First-principles data

According to HSE06+SOC, electron carriers in tetragonal BaMo4O16P2 (I-42m, #121) (remark: The electrons are so heavy that they may hop rather than move in bands, which the calculation assumes) has a peak thermoelectric power factor per relaxation time at room temperature of 6.3 ×10¹⁰ W/(m K² s), a peak thermoelectric power factor per relaxation time at 600 K of 4.5 ×10¹⁰ W/(m K² s) and a peak thermoelectric power factor per relaxation time at 900 K of 4.2 ×10¹⁰ W/(m K² s).

According to r2SCAN meta-GGA, tetragonal Zn2YLaAs2O2 (P4mm, #99) has a mean on-site force constant Φ_ii of La of 183 N/m, a mean on-site force constant Φ_ii of Y of 167 N/m, a mean on-site force constant Φ_ii of Zn of 78 N/m, a mean on-site force constant Φ_ii of As of 114 N/m and a mean on-site force constant Φ_ii of O of 152 N/m.